DFT results

With HSE06 on r2SCAN+rVV10 geometries, we obtain for a free-standing (101) film of 3 cation layers cut from tetragonal (P42/nmc) Hf0.5Zr0.5O2 (indexed on a 3.6 × 3.6 × 5.2 Å cell, Hf and Zr in alternate planes, with 4 × (O replaced by 2 F) on each face per 45 Å² cell) (remark: not checked against measurements; the film left that phase as it relaxed, and what it became depends on the search; the phase may yet survive in DFT) a slab excess energy over the bulk crystal and isolated HF and H2O at 0 K, divided by the combined area of both faces of -0.904 J/m², a relative energy (references: monoclinic P21/c bulk, free HF and free H2O, 0 K) of -299.3 meV per cation, an energy of the exchange reaction between the bare film and HF, evolving H2O, per O replaced by 2 F (negative if exothermic) of -1.458 eV and an absolute vacuum-level difference between the two surfaces of 0.97 eV.
With one-shot HSE06 on r2SCAN+rVV10 orbitals and geometries, we obtain for a free-standing (001) film of 6 cation layers cut from polar orthorhombic (Pca21) HfO2 (polar axis c, 1×2 cell, with 1 × (OH⁻ added on the positive face and H⁺ added on the negative face) per 52 Å² cell) (remark: not checked against measurements; includes the effect of the field from its faces' net charge) a slab energy in excess of the bulk crystal and free H2O at 0 K, divided by the total area of both surfaces of 1.493 J/m² and an energy measured from the monoclinic (P21/c) bulk and a reservoir of free H2O at 0 K of 478.7 meV per cation.